compound & symmetry & system & theory & remark & density of states within about 0.4 eV of the Fermi level [states/eV per atom] \\
\hline
VTaNbC$_3$ & P3m1, No. 156 & hafnium dopant on a niobium site (Hf$_{\mathrm{Nb}}$), 1 in 4 & r2SCAN & doubtful: the cells may differ in a second way, such as a distortion that only some of them made, so their differences needn't come from the stated change & 0.349 \\
La2BiO2 & I4/mmm & Lu substituting for La, 25% Lu & PBEsol & - & 0.151 \\